Computed values

Task: estimate the GGA-PBE result for ordered AlAs<sub>0.5</sub>P<sub>0.5</sub> in No. 156.
Answer: bulk modulus 75 GPa

Task: estimate the GGA-PBE result for LuGaO3 in P63/mmc.
Answer: calculated smallest direct gap 2.558 eV

Q: What does PET-OMat-S (machine-learned potential) give for VNbC<sub>2</sub> in No. 187 (biaxially strained by -1% in the (0001) plane) (remark: without LO-TO splitting)?
A: The highest zone-center phonon is 651 cm-1.

Task: estimate the PBE+rVV10L result for Co<sub>6</sub>PtNi in No. 123.
Answer: magnetic moment 1.40 μB/atom

Q: What does r2SCAN+D3(BJ) give for WReS<sub>2</sub>Se<sub>2</sub> in No. 187?
A: The volume is 19.5 Å³/atom.

Task: estimate the r²SCAN result for Co2TiRuSi8 in Pmm2.
Answer: calculated band gap 0.00 eV

Q: What does PBE+D3(BJ) give for Se<sub>5</sub>Te in No. 5 (remark: doubtful: the gap is so narrow that the bands may be inverted)?
A: The hole mass (harmonic mean over directions) is 0.172 m_e.

Task: estimate the GGA-PBE result for Pt<sub>6</sub>GeSi<sub>2</sub> in No. 189 (+2% equibiaxial strain in (0001), other strain components zero).
Answer: mean distance to the nearest neighbour 2.458 Å, shortest distance from Si to its first shell of neighbours 2.393 Å and longest distance from Si to its first shell of neighbours 2.393 Å

Task: estimate the revPBE result for Cr<sub>3</sub>Si in No. 225 (remark: doubtful).
Answer: density of states within about 0.2 eV of the Fermi level 0.643 states/eV per atom, mean Fermi velocity 2.744 10⁵ m/s, spin polarisation near the Fermi level -34.43 % and largest spin moment on one atom 1.304 μB

Task: estimate the PET-MAD-S 1.6 (machine-learned potential) result for Pb<sub>2</sub>Hf<sub>2</sub>P<sub>3</sub>Cl<sub>3</sub> in No. 187 (remark: without LO-TO splitting).
Answer: highest zone-center phonon 321 cm-1

Task: estimate the rev-vdW-DF2 result for MgCuO₂ in Amm2, orthorhombic.
Answer: calculated band gap 0.00 eV

Q: What does Stillinger-Weber (force field) give for ordered Cd<sub>0.75</sub>Hg<sub>0.25</sub>S<sub>0.5</sub>Se<sub>0.5</sub> in No. 6?
A: The shear modulus (Hill average) is 31.74 GPa, the Young's modulus (Hill average) is 80.58 GPa, the Poisson's ratio (Hill average) is 0.269, the longitudinal speed of sound in a polycrystal is 4.095 km/s, the transverse speed of sound in a polycrystal is 2.300 km/s and the elastic Debye temperature is 256.3 K.

Task: estimate the GGA-PBE result for InGaNAs in R3m (remark: without LO-TO splitting).
Answer: highest zone-center phonon 516 cm-1

Task: estimate the r²SCAN result for ordered PbS<sub>0.25</sub>Se<sub>0.75</sub> in No. 47.
Answer: formation energy -0.68 eV/atom

Task: estimate the TPSS result for ordered Mo<sub>0.5</sub>W<sub>0.5</sub>Ru<sub>2</sub>Co in No. 187 (biaxially strained by +2% in the (0001) plane).
Answer: density of states within about 0.2 eV of the Fermi level 1.133 states/eV per atom, spin polarisation near the Fermi level -4.26 % and largest spin moment on one atom 1.458 μB

Q: What does EAM (force field) give for ordered W<sub>0.125</sub>Mo<sub>0.875</sub> in No. 10 (+3.6% [001]/[010] shear strain)?
A: The energy relative to the unstrained cell is 7.823 meV/atom and the shear stress is 4.443 GPa.

Q: What does GGA-PBEsol give for Cd10SSe9 in Cm (+1.5% shear strain between [010] and [100])?
A: The mean distance to the nearest neighbour is 2.609 Å, the shortest distance from S to its first shell of neighbours is 2.532 Å and the longest distance from S to its first shell of neighbours is 2.563 Å.

Task: estimate the PET-OMAD-S (machine-learned potential) result for TiS<sub>2</sub> in No. 164 (remark: doubtful: it includes the strain energy of another functional's geometry).
Answer: formation energy -1.36 eV/atom
As measured, it has a formation enthalpy of -1.406 eV/atom (hexagonal, 298 K).

Task: estimate the GGA-PBEsol result for SrMg<sub>2</sub>CO in No. 156 (biaxially strained by -1.6% in the (10-10) plane).
Answer: lowest optical phonon at the zone centre (negative if imaginary) 131.4 cm⁻¹

Task: estimate the DFT-LDA result for CdGa<sub>2</sub>SnO<sub>6</sub> in No. 187 (keeping the CdIn<sub>2</sub>SnO<sub>6</sub> lattice).
Answer: density of states within about 0.2 eV of the Fermi level 0.097 states/eV per atom

Task: estimate the SevenNet-l3i5+D3(BJ) (machine-learned potential) result for Gd2O2Se in P-3m1 (+1.5% uniaxial strain along [0001]) (remark: without LO-TO splitting).
Answer: highest zone-center phonon 407 cm-1

Task: estimate the DFT-LDA result for ordered RbTa<sub>0.5</sub>Nb<sub>0.5</sub>O<sub>3</sub> in No. 25 (remark: doubtful).
Answer: hole mass (harmonic mean over directions) 1.596 m_e

Task: estimate the r²SCAN result for GaAl2P2N in Imm2.
Answer: hole mass (harmonic mean over directions) 0.349 m_e

Task: estimate the PET-OMAD-S (machine-learned potential) result for Ag<sub>2</sub>CuSn in No. 25 (+3% equibiaxial strain in (010), other strain components zero).
Answer: energy relative to the unstrained cell 19.07 meV/atom and mean in-plane stress, positive in tension 5.500 GPa

Q: What does GGA-PBEsol give for Ti<sub>8</sub>C<sub>5</sub> in No. 166 (biaxially strained by -0.5% in the (11-20) plane)?
A: The strain normal to the (11-20) plane is 0.251 %.

Task: estimate the r²SCAN result for thiospinel CuCr<sub>2</sub>S<sub>4</sub>.
Answer: magnetic moment 0.73 μB/atom
In the lab, it shows a saturation moment per atom of 0.714 μB (spinel, approximate value).

Q: What does PET-MAD-S 1.6 (machine-learned potential) give for rock-salt CaSe in Fm-3m (+2.4% uniaxial strain along [111], other dimensions held)?
A: The energy relative to the unstrained cell is 4.207 meV/atom and the uniaxial stress, positive in tension is 2.132 GPa.

Task: estimate the GGA-PBEsol result for ZrWN<sub>2</sub> in No. 187 (pressurized to 4 GPa).
Answer: density of states within about 0.2 eV of the Fermi level 0.278 states/eV per atom and mean Fermi velocity 2.802 10⁵ m/s

Q: What does rev-vdW-DF2 give for Ge2ScSbTe5 in R3m?
A: The formation energy is -0.39 eV/atom.

Task: estimate the DFT-LDA result for K<sub>3</sub>FeF<sub>6</sub> in No. 225.
Answer: calculated band gap 1.62 eV

Task: estimate the PBE+U result for RbKFeF<sub>5</sub> in No. 12.
Answer: formation energy -2.92 eV/atom

Task: estimate the GGA-PBEsol result for RuFeCS in No. 31.
Answer: lattice constant a 2.876 Å, lattice constant b 5.490 Å, lattice constant c 5.438 Å, density 7.775 g/cm³ and mean distance to the nearest neighbour 2.108 Å